Calculated properties

Q: What does r2SCAN+rVV10 give for Mo7Bi8Se12S14 [R3]?
A: The volume is 25 Å3/atom.

Task: estimate the LDA result for Y27Ge53 [C2].
Answer: average surface energy of the equilibrium crystal shape 0.57 J/m^2, percentage of total facet area from the dominant form in the equilibrium morphology 65 %, flatness of the equilibrium crystal habit 3.43, degree of elongation of the equilibrium particle shape 1.01 and E_form (5 nm NP) -0.571 eV per atom

Q: What does G0W0@r2SCAN give for Ba2(SO4)2·H2O [P31] (start: r²SCAN, carriers: electrons)?
A: The smallest principal electron effective mass (G₀W₀) is 0.54 mₑ, the m_e* (G0W0, heaviest direction) is 0.55 mₑ, the assured electron density-of-states effective mass (G0W0) is 0.53 mₑ, the n-type Fermi surface complexity factor N_v*K* from G0W0 is 1 and the assured N_v*K* for electrons from one-shot GW is 1.

Task: estimate the r2SCAN result for a (0001) slab of Ga2Ni4Ge5 [R3m] (slab: large).
Answer: energy of hydrogen adsorption with the regularized-restored SCAN (r²SCAN) functional -0.08 eV, r²SCAN adsorption energy of CO -0.89 eV and difference in adsorption energy (H minus CO) at the r2SCAN level 0.81 eV

Task: estimate the r2SCAN result for Nb3YO6 [P6_3/mcm].
Answer: volume 13 Å3/atom

Q: What does r2SCAN give for WVO4 [Pbcn] (remark: the magnetic order is undecided)?
A: The maximum local magnetic moment is 1.67 μB, the spontaneous magnetization is 0.00 T, the spin polarization ratio at the Fermi energy (absolute value) is 0.00 % and the energy of the lowest non-ferromagnetic order relative to the ferromagnetic state is -16 meV per magnetic atom.

Q: What does r2SCAN give for MnGe [P213]?
A: The shear modulus of elasticity is 57 GPa and the elastic modulus is 138 GPa.

Task: estimate the r2SCAN result for NbHf4C4N [I4/m].
Answer: calculated bandgap energy 0.0 eV